[DSH] Al4PAs2Sb (P-42m), +2.4% uniaxial strain along [110], other dimensions held: calculated band gap E_g = 1.25 eV
[MN15-L] ZrOHI (No. 166), under 2 GPa pressure: calculated smallest direct gap = 2.623 eV
[HSE06] VCr2 (I4/mmm): mean density of states in a window of roughly ±0.2 eV centred on E_F = 0.367 states/eV per atom, mean Fermi velocity ⟨v_F⟩ = 6.751 10⁵ m/s
[PBEsol] Cs2MgH4 (I4/mmm): calculated smallest direct gap = 3.113 eV
[PBEsol] Sc2NiP (No. 38): atomic volume = 16.3 Å^3/atom
[HSE06] PbGe4 (No. 160), fixed SnGe4 cell: calculated band gap E_g = 0.00 eV
[PBEsol] KNa2TlCl4 (No. 10): formation enthalpy = -1.65 eV per atom
[r2SCAN] BeZnS2 (Pmn21): electron effective mass m* = 0.39 m_e